Computed values

[r2SCAN] HoOH [F-43m], (110) surface, 3.7 Å film: calculated bandgap = 2.37 eV